With RPBE + transition-state theory with a kT/h prefactor, we obtain for a Si dangling bond (backed by two Si and one Ge, a centre of the Pb family) near the interface of SiO2 on Si0.5Ge0.5(001) strained to Si (0.9 Å into the Si0.5Ge0.5 from interface 1, total charge 0, reaction: Si-F + H2O → Si-OH + HF) (remark: one path at one site in one model; not checked against measurements) a log10 of the ZPE-corrected reverse rate constant in s⁻¹ at 125 °C of 3.3 and a log10 of the ZPE-corrected reverse rate constant in s⁻¹ at 400 °C of 7.4.

With LC-ωPBE + transition-state theory with a kT/h prefactor, we obtain for a Si dangling bond (backed by three Si, a centre of the Pb family) near the interface of SiO₂ on biaxially strained Si₀.₇₅Ge₀.₂₅(110) (in-plane lattice constant of Si) (0.9 Å into the Si0.75Ge0.25 from interface 1, total charge 0, reaction: Si• + H2S → Si-SH + H) (remark: one path at one site in one model; the bonds that change differ from those named; the released atom ends up bonded, not free; the products have a lower arrangement; not checked against measurements) a log10 of the ZPE-corrected reverse rate constant in s⁻¹ at 125 °C of 3.1 and a log10 of the ZPE-corrected reverse rate constant in s⁻¹ at 400 °C of 7.4.